DFT results

We ran HSE on the point defect V_B in hexagonal boron nitride (at the measured lattice, charge 0, spin 1/2, about C2v symmetry, nucleus: B with 3 N at 1.44 to 1.45 Å, 3.72 Å from the atom with the most spin, mean of 2 alike) (remark: may be spin-contaminated) and found that its e²qQ/h for ¹¹B is 3.70 MHz, its η is 0.03, its Voronoi spin population of the atom is 0.007 electrons, its net s-electron spin within the atom's projector augmented-wave sphere is 0.002 electrons and its p-orbital spin population in the atom's PAW sphere is 0.005 electrons. When the reaction AlH3(N(CH3)3)* → AlH3* + N(CH3)3* on Al-terminated γ-TiAl(110) precovered with 3.7 CH3CH(CH3)O per nm² (cell cross-section 1.37 nm^2) is calculated with RPBE//rev-vdW-DF2 (remark: the layer rearranges into a higher form than its reference, and a lower one may exist; the search may have missed a lower arrangement of the layer; the barrier may be far too high, as the top wasn't joined to the reactant; no saddle, as the path falls straight to the products), the highest energy on the proposed pathway, relative to the vapor-phase reactant is 1.85 eV. We ran transition-state theory on r2SCAN+rVV10 on the reaction O-AlMeCl* + H2 → O-AlHCl* + CH4 (co-reactant's ligand exchange; following O-H* + AlMe2Cl → O-AlMeCl* + CH4; the grafted Al is bonded to one O and one OH of the surface) on (101) face of α-cristobalite (SiO2) bearing 4.9 single silanols (≡Si–OH) per square nanometre (slab area 1.63 nm² per cell) (remark: this method missed its lab check on barriers) and found that its log10 of the reaction rate per free site (s⁻¹) from the gas phase at 1 Torr and 100 °C is -20.9, its log10 of the reaction rate per free site (s⁻¹) from the gas phase at 1 Torr and 200 °C is -15.8, its log10 of the reaction rate per free site (s⁻¹) from the gas phase at 1 Torr and 300 °C is -12.5 and its log10 of the reaction rate per free site (s⁻¹) from the gas phase at 1 Torr and 400 °C is -10.1. When InP (F-43m) with Hg on 3.12% of the In sites (6.1×10²⁰ cm⁻³) (periodic array of neutral dopants, at the undoped r2SCAN+rVV10 lattice, no spin-orbit coupling) is calculated with r²SCAN (remark: the same calculation in HSE06 missed its lab check), the computed ΔEg (undoped host, same hole density, jellium background) is 0.012 eV, the blue shift of the absorption edge of the undoped host at the same hole concentration in jellium is 0.336 eV, the m*_opt (undoped host + jellium, same hole concentration) is 0.515 mₑ and the unscreened ħω_p (undoped host, same hole concentration in jellium) is 1.28 eV. When a Zr atom (in C9H17N2Zr; bonded to 2 N and 5 C, and to Si of the surface) of the adsorbed product of the step Si-H* + ZrCp(NMe2)3 → Si-Zr(C5H5)(NMe2)2* + HNMe2 on H-terminated Si(100)-(2×1) (one H per dimer atom) (areal coverage of 0.85 per square nanometer) is calculated with PBEsol ΔSCF on r2SCAN+rVV10 geometries (remark: its lab check passed, but had no case like this; its calibration, in a metal, may not carry over; the product may have lower forms; less sure for a transition metal in a compound), the Zr 3d5/2 binding energy (referenced to the vacuum level of the adsorbate-free surface, calibrated to one measured line) is 185.00 eV. When a Si atom (bonded to 2 O at 1.64 to 1.69 Å, 1 C at 1.86 Å and 1 Si at 2.48 Å; 1.5 Å from the defect's centre; 0.6 Å into the amorphous SiO2 from the interface) at an O vacancy (charge 0; 1.7 Å into the amorphous SiO2 from the interface) in a stack of heterostructure of SiO2 on 4H-SiC with (11-20) substrate orientation is calculated with r2SCAN ΔSCF on HSE06 geometries (remark: atoms' shifts narrowly missed their lab check; one small model of the interface; the frozen core made Si's shifts 12% too large in test molecules), the EB(Si 2p, with defect) − EB(Si 2p, same atom without defect) is -0.84 eV. When interstitial H beneath the TiN(100) surface (H coverage 9.8 atoms/nm² (7 per cell), most weakly bound atom at its most stable subsurface site within 2.15 Å of the surface, the rest staying adsorbed) is calculated with rev-vdW-DF2 (remark: metastable, as a structure with two adatoms bonded lies lower), the maximum host-atom displacement induced by all H atoms in the cell is 0.97 Å and the host-lattice strain energy per cell due to all H atoms is 2.94 eV. We ran r2SCAN+rVV10 on a shorted Hf0.5Zr0.5O2-based FeCAP (Pca21 phase, (111) orientation) with Pt(111) electrodes (6 cation planes thick, ordered alloy, fcc Pt strained to fit the film, abrupt single-domain model, polarization counted from cubic fluorite, with Ta in place of all the outermost cations and 1/2 O added for each outermost cation at its top interface, polarized toward the top interface, at the interface that the polarization points away from) (remark: not checked against measurements; an electrode reconstructed) and found that its surface density of contacts between the film's O and the electrode's Pt is 6.6 per nm², its smallest interatomic separation between film-side O and electrode-side Pt is 2.02 Å, its mean interfacial bond length between film O and electrode Pt is 2.12 Å, its surface density of contacts between the film's Hf and the electrode's Pt is 13.3 per nm², its smallest interatomic separation between film-side Hf and electrode-side Pt is 3.03 Å and its mean interfacial bond length between film Hf and electrode Pt is 3.44 Å.